SrSbO₂F [P2₁/m, #11] (at 300 K) was studied in DFT (r2SCAN), where its frequency below which phonons contribute 50% of κ_L equals 47 cm-1 and its frequency below which phonons contribute 90% of κ_L equals 296 cm-1.

Within DFT (r2SCAN), CuGaSeS [Cc, #9] (at 300 K) is found to have a frequency below which phonons contribute 50% of κ_L of 37 cm-1 and a frequency below which phonons contribute 90% of κ_L of 65 cm-1.

calcium metagermanate perovskite [Pnma, #62] (at 600 K) was studied in DFT (r2SCAN), where its frequency below which phonons contribute 50% of κ_L equals 95 cm-1 and its frequency below which phonons contribute 90% of κ_L equals 354 cm-1.

Within DFT (r2SCAN), LaAu₂(SO₄)₄ [C2/m, #12] (at 600 K) is found to have a frequency below which phonons contribute 50% of κ_L of 42 cm-1 and a frequency below which phonons contribute 90% of κ_L of 401 cm-1.